First-principles data

formula, space group, functional, density of states at the Fermi level [per eV per atom]
Ti3AuO, Pm-3m, DFT (r2SCAN), 0.65
Sc2RhGe, P21/m, DFT (r2SCAN), 0.39
Ag4Al7Zn, P-3m1, DFT (r2SCAN), 0.24
AuPd4Sn, C2/m, DFT (r2SCAN), 0.42